Calculated properties

compound & symmetry & system & method & remark & result \\
\hline
tetragonal perovskite BaTiO$_{3}$ & - & point defect Pt$_{Ti}$ & DD-RSH-CAM & the perfect host is probably unstable at 0 K; a charge may not be stable & zero phonon line (hole capture at charge -1) 2.74 eV; relaxation energy (hole capture at charge -1) 1.68 eV; mean phonon energy (hole capture at charge -1) 66 meV; lower bound on the Huang Rhys factor (hole capture at charge -1) 25.6; classical barrier to nonradiative capture (hole capture at charge -1) 0.17 eV; emission peak if radiative (hole capture at charge -1) 1.06 eV \\
2H-MoTe$_{2}$ & P6$_{3}$/mmc & point defect Ni$_{i}$ & DFT-HSE06 & a lower state may be missing; this method missed its lab check on levels & zero phonon line (electron capture at charge +1) 0.71 eV; relaxation energy (electron capture at charge +1) 0.13 eV; mean phonon energy (electron capture at charge +1) 22 meV; lower bound on the Huang Rhys factor (electron capture at charge +1) 6.1; classical barrier to nonradiative capture (electron capture at charge +1) 0.65 eV; emission peak if radiative (electron capture at charge +1) 0.58 eV \\
Aurivillius-phase SrBi$_{2}$Ta$_{2}$O$_{9}$ & Cmc2$_{1}$ & point defect Pd$_{i}$ & r2SCAN with HSE06 band edges & a lower state may be missing; a charge may not be stable & zero phonon line (hole capture at charge +1) 2.44 eV; relaxation energy (hole capture at charge +1) 1.17 eV; mean phonon energy (hole capture at charge +1) 44 meV; lower bound on the Huang Rhys factor (hole capture at charge +1) 26.3; classical barrier to nonradiative capture (hole capture at charge +1) 0.35 eV; emission width at 300 K (hole capture at charge +1) 0.64 eV \\
Mg3CdTe4 & P-43m & interstitial Mo, an ordered alloy & DD-RSH-CAM & a lower state may be missing; this method missed its lab check on levels & zero phonon line (electron capture at charge +2) 2.21 eV; relaxation energy (electron capture at charge +2) 0.73 eV; emission peak if radiative (electron capture at charge +2) 1.47 eV; emission width at 300 K (electron capture at charge +2) 0.46 eV \\
rhombohedral YOF & - & point defect Nb$_{Y}$ & r2SCAN with HSE06 band edges & - & zero phonon line (hole capture at charge +1) 3.83 eV; relaxation energy (hole capture at charge +1) 1.29 eV; mean phonon energy (hole capture at charge +1) 70 meV; lower bound on the Huang Rhys factor (hole capture at charge +1) 18.4; classical barrier to nonradiative capture (hole capture at charge +1) 1.25 eV; emission width at 300 K (hole capture at charge +1) 0.76 eV \\
InAl$_{3}$P$_{4}$ & P$\bar{4}$3m & point defect Sb$_{P}$, ordered phase of the alloy & r2SCAN with HSE06 band edges & - & zero phonon line (electron capture at charge +1) 2.21 eV; relaxation energy (electron capture at charge +1) 0.18 eV; mean phonon energy (electron capture at charge +1) 33 meV; lower bound on the Huang Rhys factor (electron capture at charge +1) 5.5; classical barrier to nonradiative capture (electron capture at charge +1) 5.77 eV; emission width at 300 K (electron capture at charge +1) 0.24 eV \\
1T-HfS$_{2}$ & P$\bar{3}$m1 & point defect Cu$_{Hf}$ & DFT-HSE06 & a lower state may be missing; this method missed its lab check on levels & zero phonon line (electron capture at charge -1) 1.06 eV; relaxation energy (electron capture at charge -1) 0.51 eV; mean phonon energy (electron capture at charge -1) 30 meV; lower bound on the Huang Rhys factor (electron capture at charge -1) 17.1; classical barrier to nonradiative capture (electron capture at charge -1) 0.15 eV; emission peak if radiative (electron capture at charge -1) 0.56 eV \\
Pb2ZrTiO6 & R3m & Er on Pb's site, on the 3a site with 9 O neighbours at a mean 2.77 Å & DFT-HSE06 & this method missed its lab check on levels & zero phonon line (hole capture at charge 0) 3.15 eV; relaxation energy (hole capture at charge 0) 0.91 eV; mean phonon energy (hole capture at charge 0) 79 meV; classical barrier to nonradiative capture (hole capture at charge 0) 1.39 eV; emission peak if radiative (hole capture at charge 0) 2.24 eV; emission width at 300 K (hole capture at charge 0) 0.66 eV \\
GaAlSb$_{2}$ & P$\bar{4}$m2 & point defect Zr$_{Ga}$, ordered phase of the alloy & DFT-HSE06 & this method missed its lab check on levels & zero phonon line (hole capture at charge 0) 0.57 eV; relaxation energy (hole capture at charge 0) 0.07 eV; emission peak if radiative (hole capture at charge 0) 0.51 eV; emission width at 300 K (hole capture at charge 0) 0.14 eV \\
Al$_{7}$BN$_{8}$ & Cm & point defect Re$_{Al}$, ordered compound, not a random alloy, Wyckoff site 4b, 4 × N at d$_{avg}$ = 1.90 Å & DFT-HSE06 & - & zero phonon line (electron capture at charge +2) 2.64 eV; relaxation energy (electron capture at charge +2) 1.09 eV; mean phonon energy (electron capture at charge +2) 64 meV; lower bound on the Huang Rhys factor (electron capture at charge +2) 17.0; classical barrier to nonradiative capture (electron capture at charge +2) 0.55 eV; emission peak if radiative (electron capture at charge +2) 1.55 eV \\
In$_{3}$AlAs$_{4}$ & P$\bar{4}$3m & point defect Rh$_{Al}$, ordered phase of the alloy & DFT-HSE06 & - & zero phonon line (electron capture at charge +1) 0.60 eV; relaxation energy (electron capture at charge +1) 0.15 eV; mean phonon energy (electron capture at charge +1) 21 meV; lower bound on the Huang Rhys factor (electron capture at charge +1) 7.0; classical barrier to nonradiative capture (electron capture at charge +1) 0.35 eV; emission peak if radiative (electron capture at charge +1) 0.45 eV \\
MgZn$_{7}$Se$_{8}$ & F$\bar{4}$3m & point defect Zr$_{Zn}$, ordered compound, not a random alloy, Wyckoff site 4b, 4 × Se at d$_{avg}$ = 2.47 Å & DFT-HSE06 & - & zero phonon line (hole capture at charge +1) 1.32 eV; relaxation energy (hole capture at charge +1) 0.33 eV; mean phonon energy (hole capture at charge +1) 25 meV; lower bound on the Huang Rhys factor (hole capture at charge +1) 13.2; classical barrier to nonradiative capture (hole capture at charge +1) 0.75 eV; emission peak if radiative (hole capture at charge +1) 0.99 eV \\
galena (PbS) & Fm$\bar{3}$m & point defect Ni$_{i}$ & r2SCAN+rVV10 with HSE06 band edges & a lower state may be missing; this method missed its lab check on levels & zero phonon line (electron capture at charge +1) 0.45 eV; relaxation energy (electron capture at charge +1) 0.33 eV; mean phonon energy (electron capture at charge +1) 15 meV; classical barrier to nonradiative capture (electron capture at charge +1) 0.01 eV \\
ceria (CeO$_{2}$) & - & point defect Ag$_{i}$ & DFT-HSE06 & a lower state may be missing; a charge may not be stable; this method missed its lab check on levels & zero phonon line (electron capture at charge +2) 2.67 eV; relaxation energy (electron capture at charge +2) 0.73 eV; mean phonon energy (electron capture at charge +2) 52 meV; lower bound on the Huang Rhys factor (electron capture at charge +2) 13.9; classical barrier to nonradiative capture (electron capture at charge +2) 1.30 eV; emission peak if radiative (electron capture at charge +2) 1.95 eV \\
zinc-blende ZnSe & F$\bar{4}$3m & point defect Rh$_{Zn}$ & DD-RSH-CAM & - & zero phonon line (hole capture at charge -1) 2.22 eV; relaxation energy (hole capture at charge -1) 0.40 eV; mean phonon energy (hole capture at charge -1) 18 meV; lower bound on the Huang Rhys factor (hole capture at charge -1) 21.9; classical barrier to nonradiative capture (hole capture at charge -1) 2.12 eV; emission peak if radiative (hole capture at charge -1) 1.83 eV \\
zinc-blende AlP & - & point defect Re$_{Al}$ & DFT-HSE06 & - & zero phonon line (electron capture at charge +1) 1.35 eV; relaxation energy (electron capture at charge +1) 0.13 eV; emission peak if radiative (electron capture at charge +1) 1.22 eV; emission width at 300 K (electron capture at charge +1) 0.19 eV \\
Al$_{8}$SbAs$_{7}$ & F$\bar{4}$3m & point defect Nb$_{Al}$, site 16e of an ordered alloy, 4 As neighbours, ⟨d⟩ = 2.48 Å & DFT-HSE06 & - & zero phonon line (electron capture at charge +1) 1.29 eV; relaxation energy (electron capture at charge +1) 0.14 eV; mean phonon energy (electron capture at charge +1) 37 meV; lower bound on the Huang Rhys factor (electron capture at charge +1) 3.8; classical barrier to nonradiative capture (electron capture at charge +1) 2.39 eV; emission peak if radiative (electron capture at charge +1) 1.15 eV \\
Ga$_{3}$AlP$_{4}$ & P$\bar{4}$3m & point defect O$_{P}$, ordered phase of the alloy & DD-RSH-CAM & a charge may not be stable; this method missed its lab check on levels & zero phonon line (hole capture at charge 0) 1.52 eV; relaxation energy (hole capture at charge 0) 0.45 eV; mean phonon energy (hole capture at charge 0) 31 meV; lower bound on the Huang Rhys factor (hole capture at charge 0) 14.6; classical barrier to nonradiative capture (hole capture at charge 0) 0.63 eV; emission peak if radiative (hole capture at charge 0) 1.07 eV \\
InAl$_{3}$As$_{4}$ & P$\bar{4}$3m & point defect Ge$_{Al}$, ordered phase of the alloy & DD-RSH-CAM & this method missed its lab check on levels & zero phonon line (hole capture at charge 0) 1.78 eV; relaxation energy (hole capture at charge 0) 0.22 eV; mean phonon energy (hole capture at charge 0) 28 meV; lower bound on the Huang Rhys factor (hole capture at charge 0) 7.8; classical barrier to nonradiative capture (hole capture at charge 0) 2.83 eV; emission peak if radiative (hole capture at charge 0) 1.56 eV \\
MgZnO$_{2}$ & Pmc2$_{1}$ & point defect Sn$_{Zn}$, ordered phase of the alloy & DD-RSH-CAM & a charge may not be stable & zero phonon line (hole capture at charge +1) 4.31 eV; relaxation energy (hole capture at charge +1) 0.98 eV; mean phonon energy (hole capture at charge +1) 75 meV; lower bound on the Huang Rhys factor (hole capture at charge +1) 13.1; classical barrier to nonradiative capture (hole capture at charge +1) 2.83 eV; emission peak if radiative (hole capture at charge +1) 3.33 eV \\
zircon-type ZrSiO$_{4}$ & - & point defect Ce$_{Si}$ & DFT-HSE06 & a charge may not be stable; not checked against measurements & zero phonon line (hole capture at charge -1) 4.57 eV; relaxation energy (hole capture at charge -1) 1.16 eV; mean phonon energy (hole capture at charge -1) 79 meV; lower bound on the Huang Rhys factor (hole capture at charge -1) 14.7; classical barrier to nonradiative capture (hole capture at charge -1) 2.51 eV; emission peak if radiative (hole capture at charge -1) 3.41 eV \\
cubic La$_{2}$O$_{3}$ & - & point defect Ta$_{i}$ & r2SCAN with HSE06 band edges & a lower state may be missing; an unsure finite-size correction; a charge may not be stable & zero phonon line (hole capture at charge +4) 3.11 eV; relaxation energy (hole capture at charge +4) 1.03 eV; mean phonon energy (hole capture at charge +4) 58 meV; lower bound on the Huang Rhys factor (hole capture at charge +4) 17.9; classical barrier to nonradiative capture (hole capture at charge +4) 1.05 eV; emission width at 300 K (hole capture at charge +4) 0.64 eV \\
α-quartz GeO$_{2}$ & - & point defect Pd$_{i}$ & r2SCAN with HSE06 band edges & a lower state may be missing; an unsure finite-size correction & zero phonon line (electron capture at charge +2) 3.74 eV; relaxation energy (electron capture at charge +2) 1.54 eV; mean phonon energy (electron capture at charge +2) 42 meV; classical barrier to nonradiative capture (electron capture at charge +2) 0.79 eV; emission width at 300 K (electron capture at charge +2) 0.73 eV \\
ferroelectric LiNbO$_{3}$ & R3c & point defect Se$_{O}$ & r2SCAN with HSE06 band edges & - & zero phonon line (hole capture at charge 0) 2.66 eV; relaxation energy (hole capture at charge 0) 0.97 eV; mean phonon energy (hole capture at charge 0) 57 meV; lower bound on the Huang Rhys factor (hole capture at charge 0) 17.1; classical barrier to nonradiative capture (hole capture at charge 0) 0.74 eV; emission width at 300 K (hole capture at charge 0) 0.62 eV \\
ferroelectric LiTaO3 & R3c & Nb on Li's site & r2SCAN with HSE06 band edges & an unsure finite-size correction & zero phonon line (hole capture at charge +3) 3.86 eV; relaxation energy (hole capture at charge +3) 1.16 eV; mean phonon energy (hole capture at charge +3) 72 meV; lower bound on the Huang Rhys factor (hole capture at charge +3) 16.1; classical barrier to nonradiative capture (hole capture at charge +3) 1.56 eV; emission width at 300 K (hole capture at charge +3) 0.73 eV \\
InAlP$_{2}$ & P$\bar{4}$m2 & point defect Ni$_{Al}$ & r2SCAN with HSE06 band edges & this method missed its lab check on levels & zero phonon line (electron capture at charge 0) 1.56 eV; relaxation energy (electron capture at charge 0) 0.24 eV; mean phonon energy (electron capture at charge 0) 32 meV; lower bound on the Huang Rhys factor (electron capture at charge 0) 7.4; classical barrier to nonradiative capture (electron capture at charge 0) 1.86 eV; emission width at 300 K (electron capture at charge 0) 0.28 eV \\
cubic diamond (C) & - & point defect Zn$_{i}$ & DFT-HSE06 & a lower state may be missing; not converged with the cell's size; this method missed its lab check on levels & zero phonon line (hole capture at charge -1) 2.68 eV; relaxation energy (hole capture at charge -1) 0.29 eV; mean phonon energy (hole capture at charge -1) 78 meV; lower bound on the Huang Rhys factor (hole capture at charge -1) 3.7; classical barrier to nonradiative capture (hole capture at charge -1) 4.96 eV; emission peak if radiative (hole capture at charge -1) 2.39 eV \\
MgZnSe$_{2}$ & P$\bar{4}$m2 & point defect Cr$_{Zn}$, ordered phase of the alloy & DFT-HSE06 & this method missed its lab check on levels & zero phonon line (electron capture at charge +1) 2.19 eV; relaxation energy (electron capture at charge +1) 0.40 eV; mean phonon energy (electron capture at charge +1) 30 meV; lower bound on the Huang Rhys factor (electron capture at charge +1) 13.5; classical barrier to nonradiative capture (electron capture at charge +1) 1.99 eV; emission peak if radiative (electron capture at charge +1) 1.79 eV \\
monoclinic As2Se3 & P21/c & W on As's site, on the 4e site with 3 Se neighbours at a mean 2.43 Å & DFT-HSE06 & a lower state may be missing; a charge may not be stable & zero phonon line (electron capture at charge +1) 1.32 eV; relaxation energy (electron capture at charge +1) 0.84 eV; classical barrier to nonradiative capture (electron capture at charge +1) 0.07 eV \\
cubic Sc$_{2}$O$_{3}$ & Ia$\bar{3}$ & point defect Rh$_{Sc}$, substitutional site 8a, coordination number 6 with O ligands, mean bond length at the site 2.12 Å & DFT-HSE06 & - & zero phonon line (hole capture at charge -1) 4.05 eV; relaxation energy (hole capture at charge -1) 1.59 eV; mean phonon energy (hole capture at charge -1) 56 meV; lower bound on the Huang Rhys factor (hole capture at charge -1) 28.2; classical barrier to nonradiative capture (hole capture at charge -1) 0.95 eV; emission peak if radiative (hole capture at charge -1) 2.46 eV \\
zinc-blende CdTe & F-43m & Sn on Cd's site & DD-RSH-CAM & - & zero phonon line (electron capture at charge +2) 1.09 eV; relaxation energy (electron capture at charge +2) 0.36 eV; mean phonon energy (electron capture at charge +2) 17 meV; lower bound on the Huang Rhys factor (electron capture at charge +2) 21.7; classical barrier to nonradiative capture (electron capture at charge +2) 0.37 eV; emission peak if radiative (electron capture at charge +2) 0.73 eV \\
yttrium aluminum garnet (Y$_{3}$Al$_{5}$O$_{12}$) & - & point defect Ir$_{Y}$ & DD-RSH-CAM & - & zero phonon line (electron capture at charge +1) 4.40 eV; relaxation energy (electron capture at charge +1) 1.80 eV; mean phonon energy (electron capture at charge +1) 73 meV; classical barrier to nonradiative capture (electron capture at charge +1) 0.94 eV; emission peak if radiative (electron capture at charge +1) 2.60 eV; emission width at 300 K (electron capture at charge +1) 0.91 eV \\